First-principles data

Compound  Symmetry  Case  Theory  Remark  Result
β-silicon nitride  P63/m  nitrogen-site carbon adjacent to nitrogen-site carbon, charge-state-specific ground-state geometry  HSE06  not checked against measurements  relaxation volume in charge state 0 4.1 Å³; biaxial strain coefficient of the formation energy, (001) plane, tensile strain positive, charge state q = 0 -307 meV/%; strain derivative of the defect formation energy under uniaxial tension along [100], charge state 0 -88 meV/%
the aqueous half-reaction [WOF5]⁻ + e⁻ ⇌ [WOF5]²⁻  -  -  ωB97M-V/SMD//B3LYP-D4 with 12 explicit outer waters  the method's mean absolute error on like measurements is 0.19 V  standard redox potential (vs. SHE) -0.05 V
clean Rh(111)  -  ordered monolayer of the carboxylic acid C8H8O2 (R-COOH → RCOO* + ½ H2, R = benzyl), surface density 4.02 molecules per nm², 2 in each cell  rev-vdW-DF2  this kind of calculation missed its lab check; such changes were mostly too negative  work-function modification Δϕ due to the coating -1.29 eV
baddeleyite (zirconia)  -  zirconium-site lanthanum adjacent to zirconium-site titanium, charge -2, spin 1/2, about C1 symmetry, nucleus: Zr with 7 O at 2.06 to 2.23 Å, 3.27 Å from the atom with the most spin  HSE06  not checked against measurements  ⁹¹Zr nuclear quadrupole coupling constant (NQCC) -25.9 MHz; η 0.08
θ-Al2O3  C2/m  N on O's site next to a vacancy of O, charge 0, spin 1/2, on the O site with 3 Al at a mean 1.83 Å and the O site with 4 Al at a mean 1.93 Å, about Cs symmetry, nucleus: Al with 3 O at 1.75 to 1.78 Å, with the most spin  HSE06  this charge is never the stable one  quadrupole coupling constant C_Q(²⁷Al) 6.97 MHz; η 0.68; local spin population from Voronoi analysis 0.479 electrons; s contribution to the site's PAW-sphere spin magnetisation 0.065 electrons; p-projected spin magnetization within the atom's PAW sphere 0.079 electrons; d-orbital spin population in the atom's PAW sphere 0.011 electrons
clean Mo(110)  -  band of the symmetric N-H stretch of NH2 bonded to Mo and N (one mode per cell) at the reacting site after the step N2H4 → NHNH2* + H* (N2H4 dissociates at a bond to H), 1.1 nm² surface cell  r2SCAN+rVV10  such values missed their lab check in r2SCAN+rVV10; the product may have lower forms  harmonic frequency 3344 1/cm; anharmonic frequency (Morse estimate) 3172 1/cm; harmonic wavenumber with deuterium substituted for hydrogen 2414 1/cm
attack of H3PO4(aq) that breaks the Si–N bond of SiF3-NHSiH3 (a cluster representing silicon nitride)  -  2 extra explicit H2O, [etchant] = 1 M, associative pathway  ωB97M-V/C-PCM//B3LYP-D4  this method missed its lab check; the change with temperature is unreliable; rough, as its top isn't a saddle; ωB97M-V's Si-N barriers are far below those from measured etch rates  log₁₀(k_TST/s⁻¹) per bond (80 °C, [etchant] = 1 M) 5.5; log₁₀(k_TST/s⁻¹) per bond (160 °C, [etchant] = 1 M) 6.3
short-circuited TiN(001)/PbZr0.5Ti0.5O3(001)/TiN(001) heterostructure with PbZr0.5Ti0.5O3 in the tetragonal P4mm phase  -  17 cation planes thick, ending in (Zr,Ti)O2, ordered alloy, rock-salt TiN strained to fit the film, abrupt single-domain model  LDA on r2SCAN+rVV10 geometries  the same calculation in HSE06 missed its lab check; the electrode is strained by up to 5.5%; carriers spilled into the film in r2SCAN+rVV10, so barriers and fields reflect a pinned band edge, not the interface  n-type SBH (polarization away from the interface) 0.18 eV; n-type Schottky barrier with polarisation pointing towards the interface -0.34 eV; p-type Schottky barrier with polarisation pointing away from the interface 2.16 eV; hole barrier Φ_h at the interface with positive bound polarization charge 2.68 eV